Task: estimate the DFT-r2SCAN result for ZnAl2SiAs4 in I-42m.
Answer: elastic constant C33 118.2 GPa, elastic constant C44 60.22 GPa, Poisson's ratio (Hill average) 0.247, longitudinal speed of sound in a polycrystal 5.747 km/s, transverse speed of sound in a polycrystal 3.329 km/s and elastic Debye temperature 391.5 K

Task: estimate the DFT-PBEsol result for CaRuCoAs2 in I-4m2.
Answer: elastic constant C33 45.45 GPa, elastic constant C44 40.22 GPa, Poisson's ratio (Hill average) 0.272, longitudinal speed of sound in a polycrystal 4.131 km/s, transverse speed of sound in a polycrystal 2.312 km/s and elastic Debye temperature 298.7 K

Q: What does DFT-PBEsol give for Pd1 Pt8 in I4/mmm, tetragonal?
A: The elastic constant C33 is 345.7 GPa, the elastic constant C44 is 79.32 GPa, the Poisson's ratio (Hill average) is 0.391, the longitudinal speed of sound in a polycrystal is 4.231 km/s, the transverse speed of sound in a polycrystal is 1.792 km/s and the elastic Debye temperature is 244.8 K.

Q: What does DFT-PBEsol give for Cu4 Ni4 Zn1 in I4/mmm, tetragonal?
A: The elastic constant C33 is 248.3 GPa, the elastic constant C44 is 113.6 GPa, the Poisson's ratio (Hill average) is 0.324, the longitudinal speed of sound in a polycrystal is 5.586 km/s, the transverse speed of sound in a polycrystal is 2.850 km/s and the elastic Debye temperature is 427.7 K.